{"compound": "low-density SiO2 glass", "system": "one H2 molecule, one amorphous cell, at its Si10O10 ring bottleneck, nearest atom 2.84 Å from the center in the gas-free matrix, minimum penetrant–matrix distance H–O 2.56 Å", "method": "rev-vdW-DF2 on r2SCAN+rVV10 geometries", "remark": "not checked against measurements; the glass is a bond-switching model; the top is approximate, as no saddle converged", "permeation barrier (highest point on the lowest-barrier path through the glass, relative to the free gas) [eV]": -0.06, "Ea for diffusion (highest transition state on the easiest route through the glass vs. the most stable site) [eV]": 0.02}
{"compound": "methyl-terminated OSG (SiCOH) with Me/Si ≈ 0.67 (Si27C18O45H54 cell)", "system": "one NH3 molecule, bottleneck geometry for a single cell: centre to nearest atom of the empty glass 1.82 Å, shortest guest–glass separation H···H 2.22 Å", "method": "r2SCAN+rVV10", "remark": "not checked against measurements; the glass is a bond-switching model", "permeation barrier (highest point on the lowest-barrier path through the glass, relative to the free gas) [eV]": -0.11, "Ea for diffusion (highest transition state on the easiest route through the glass vs. the most stable site) [eV]": 0.34, "ZPE correction to the permeation barrier [eV]": 0.06}